tetragonal Zr₂SiAsSe₂ (P4̄m2, No. 115)
functional: r2SCAN
magnetic moment per atom: 0.00 Bohr magnetons per atom

κ-Ga₂O₃
functional: r2SCAN
magnetic moment per atom: 0.00 Bohr magnetons per atom

orthorhombic K₃In₄Bi₄ (Immm, No. 71)
functional: r²SCAN+rVV10
magnetic moment per atom: 0.00 Bohr magnetons per atom

CsNi(SCN)3 (P21/c)
functional: r²SCAN+rVV10
magnetic moment per atom: 0.00 Bohr magnetons per atom

GdN (Fm-3m)
functional: r²SCAN+rVV10
magnetic moment per atom: 3.50 Bohr magnetons per atom
experiment: saturation moment per atom = 3.5 μB

rhombohedral CaTi(BO₃)₂ (R3̄, No. 148)
functional: HSE06
magnetic moment per atom: 0.00 Bohr magnetons per atom

CuSi15N32 (R-3)
functional: r2SCAN
remark: the magnetic order is undecided
magnetic moment per atom: 0.02 Bohr magnetons per atom

cubic V₃Zn₃N (Fd3̄m, No. 227)
functional: r2SCAN
magnetic moment per atom: 0.00 Bohr magnetons per atom